Compound	Space group	Functional	Remark	net spin moment [μB per atom]
BaZnTiSe4	P4/nbm	r2SCAN+rVV10	-	0.00
NbO2Cl	P4/nmm	r2SCAN+D4	-	0.00
ZrSnBr6	P312	r2SCAN+rVV10	-	0.00
Rb2Li3GaO4	Ibam	r²SCAN	-	0.00
EuNiSb	P6_3/mmc	r²SCAN	-	2.19
BeNiF6	R-3	r2SCAN+rVV10	-	0.00
ZnAl2S4	P2_1	r²SCAN	-	0.00
TbIn(PO4)2	I-4m2	r²SCAN	4f moments left out	0.00
Sc3IrGa3Si2	P-62m	r²SCAN	-	0.00
Ni2ZnGe	P2_1	PBE	-	0.00
LiAc2Ru	Fm-3m	r²SCAN	-	0.00
Ga3Al5	Im-3m	r2SCAN+rVV10	-	0.00